r2SCAN+rVV10 predicts that perovskite SrTiO3 with 4 Ca for Sr in 8 formula units (one quasi-random cell, (001) film at +3% biaxial strain, space group Pm) (remark: not checked against measurements; for one orientation of the dopants) has a largest displacement of O from its ideal site of 0.43 Å.